We ran HSE06 on the Ta3Ru (110) surface [No. 225] (6.8 Å film) and found that its electron work function is 4.7 eV. We ran r²SCAN+rVV10 on the Pd2NiTe2 (010) surface [No. 72] (22.5 Å film) and found that its electron work function is 4.6 eV. When the L10 AuCu (101) surface (15.5 Å film) is calculated with PBEsol, the electron work function is 5.1 eV. When the Sc3CuZn3Si2 (10-10) surface [No. 189] (5.5 Å film) is calculated with r²SCAN+D3(BJ), the electron work function is 3.5 eV. We ran PBEsol on a (001) film of BaMgAg (about 9 Å thick (on the ordered crystal's own axes), with Sr for the outermost Ba) and found that its electron work function is 2.6 eV. When the CaInAs (100) surface [No. 129] (12.5 Å film) is calculated with LDA (remark: doubtful), the electron work function is 4.0 eV. When the AgCu5 (010) surface [No. 65] (5.5 Å film) is calculated with BEEF-vdW (remark: doubtful), the electron work function is 4.7 eV. When the Zr2Ni2In (110) surface [No. 65] (11.3 Å film) is calculated with PBEsol, the electron work function is 3.7 eV. We ran r2SCAN on the Zr2PtSi2Ge (100) surface [No. 31] (8.1 Å film) and found that its electron work function is 4.1 eV. When the CaNbRh2 (110) surface [No. 123] (6.7 Å film) is calculated with r²SCAN+D3(BJ), the electron work function is 3.6 eV. We ran LDA on the K2MgCoH6 (11-20) surface [No. 164] (11.5 Å film) and found that its electron work function is 2.7 eV. We ran r2SCAN on the ZrPt5Zn4 (110) surface [No. 123] (8.2 Å film) and found that its electron work function is 4.5 eV. When the RuFeP4 (110) surface [No. 10] (7.3 Å film) is calculated with N12, the electron work function is 4.7 eV. We ran PBEsol on the Ir2Si (100) surface [No. 62] (5.3 Å film) and found that its electron work function is 5.2 eV. When the (110) surface of Co2PdNi2 [I4/mmm] (7.2 Å film) is calculated with HISS, the electron work function is 4.5 eV. We ran PBEsol on the K2AuCoO4 (010) surface [No. 38] (6.6 Å film) and found that its electron work function is 3.2 eV. When a (111) film of Y2FeGa6 (about 15 Å thick (on the ordered crystal's own axes), with In for the outermost Ga) is calculated with LDA, the electron work function is 4.3 eV. When a (110) film of Pd5Sn (about 9 Å thick ({111} on the underlying cubic axes)) is calculated with HSE06, the electron work function is 4.9 eV. We ran optPBE-vdW on the Rb2Pt3S4 (110) surface [No. 69] (11.0 Å film) and found that its electron work function is 4.3 eV. We ran PBEsol on the Y2Pd2Au (100) surface [No. 127] (7.4 Å film) and found that its electron work function is 3.3 eV. We ran PBEsol on the (010) surface of Ba2GeBi2 [C2/m] (4.6 Å film) and found that its electron work function is 3.0 eV. When the USbTe (100) surface [No. 129] (8.5 Å film) is calculated with HSE03 (remark: doubtful: this k-mesh is coarse for a metal), the electron work function is 4.2 eV. We ran HSEsol on a (101) film of Hf3Zn2In (about 12 Å thick ({301} on the underlying tetragonal axes), with Cu for the outermost Zn) and found that its electron work function is 4.1 eV. When the Ta4W2Mo3 (10-10) surface [No. 164] (7.8 Å film) is calculated with r2SCAN, the electron work function is 4.0 eV. When a (110) film of CaScZnGa (about 7 Å thick) is calculated with r2SCAN, the electron work function is 3.6 eV. When the V5W4Ru (101) surface [No. 123] (8.9 Å film) is calculated with HSE12s+SOC, the electron work function is 3.8 eV. When the ZrPd2Ag (110) surface [No. 123] (7.3 Å film) is calculated with r2SCAN (remark: doubtful), the electron work function is 4.3 eV. When the Ti2Ni2Sn (100) surface [No. 136] (6.7 Å film) is calculated with HSE06, the electron work function is 3.8 eV. When the MgNi4As2 (001) surface [No. 136] (5.5 Å film) is calculated with r2SCAN, the electron work function is 4.5 eV. When a (010) film of PtNi2 (about 11 Å thick, with Fe for the outermost Ni) is calculated with HSE06, the electron work function is 4.8 eV. When the (10-10) surface of MnAl5 [P6322] (12.4 Å film) is calculated with LDA (remark: doubtful), the electron work function is 4.3 eV. When the Ba2AuCu (11-20) surface [No. 160] (11.4 Å film) is calculated with PBEsol, the electron work function is 2.6 eV.